DFT (LDA) gives L10 NiCu (space group P4/mmm) (-2.4% biaxial strain in the (001) plane) (remark: doubtful) a density of states within about 0.2 eV of the Fermi energy of 1.009 states/eV per atom.
SevenNet-l3i5 (machine-learned potential) gives AlSc₂Y₂N₅ (space group R3m) a minimum optical phonon frequency ω_min at the Γ point (imaginary modes negative) of 91.28 1/cm.
DFT (r2SCAN) predicts that Li₂GeMoO₆ (space group R-3) (at 8 GPa) has a theoretical direct gap E_g,dir of 2.949 eV.
GFN1-xTB (tight binding) gives NbWS4 (space group P-3m1) a density of states within about 0.4 eV of the Fermi energy of 0.495 states/eV per atom.
SevenNet-0 (machine-learned potential) predicts that CsSrBr3 (space group Pnma) (+3% biaxial strain in the (001) plane) has a volume per atom of 43 Å³ per atom.
DFT (r2SCAN) predicts that a 2D form of Ge₂Sc₂S₅ has an electron affinity χ of 5.0 eV.
r2SCAN+rVV10 predicts that LaVO3 (space group Pnma) (no spin) has a density of states within about 0.4 eV of the Fermi energy of 0.668 states/eV per atom.
PET-OMat-S (machine-learned potential) predicts that ReMo₂NbS₈ (space group P-6m2) (remark: doubtful: it includes the strain energy of another functional's geometry) has an E_f of -0.7 eV/atom.
DFT-PBE predicts that AlBiFe2O6 (space group C2/m) (remark: not the ground state; doubtful: it includes the strain energy of another functional's geometry) has an E_f of -1.2 eV/atom.
DFT-PBE gives ordered Ge₀.₅Si₀.₅O₂ (space group C2) a theoretical direct gap E_g,dir of 4.096 eV.
DFT (r2SCAN) predicts that MnFe2Pd3Ni6 (space group Pmm2) (remark: doubtful: it includes the strain energy of another functional's geometry) has an E_f of -0.2 eV/atom.
GLLB-SC gives ordered Hg₀.₅Zn₀.₅S (space group P6₃mc) (+2.4% uniaxial strain along [11-20]) a theoretical E_g of 1.2 eV.
DFT-PBE predicts that TaW₂TiSi₄ (space group Pmm2) has a volume per atom of 15 Å³ per atom.
DFT-PBE predicts that ordered Mg₀.₂₅Cd₀.₅Hg₀.₂₅Se (space group Pmm2) (remark: doubtful) has a m_h* (harmonic average over directions) of 0.170 m_e.
DFT-PBE gives ordered Ga₀.₇₅Al₀.₂₅As (space group Amm2) (at 8 GPa) a minimum optical phonon frequency ω_min at the Γ point (imaginary modes negative) of 47.19 1/cm.
PET-OMat-S (machine-learned potential) gives SnFeOs₂ (space group Fm-3m) a bulk modulus B_0 of 222 GPa.